With DFT (PBEsol), we obtain for Ti3Nb2Mn6Al intermetallic in #164 a bulk elastic modulus of 214 GPa.

With r2SCAN+rVV10, we obtain for nickel gallium niobium telluride (NiGa2Nb8Te8) in #23 a bulk elastic modulus of 40 GPa.